With r2SCAN+rVV10 with HSE06 band edges, we obtain for the B2O3(01−11)/CuPd(110) interface an electron barrier of 3.57 eV.
With r2SCAN+rVV10, we obtain for Fe3Al(111) [Fm-3m]/NiBr2(0001) [R-3m] a shortest distance across of 2.52 Å and an interface dipole of -1.09 eV.
Calculations on InSe(0001) [R3m] contacted by SrSn(010) [Cmcm] with r2SCAN+rVV10 with HSE06 band edges (remark: this method failed a lab check: a barrier's change between two metals on one substrate) yield an electron barrier of -0.530 eV and a hole barrier of 1.65 eV.
With r2SCAN+rVV10 with HSE06 band edges, we obtain for the Bi2OS2(001) [P4/nmm]/CaS(100) [Fm-3m] interface a valence offset (film less substrate) of 0.540 eV and a conduction offset (film less substrate) of -1.92 eV.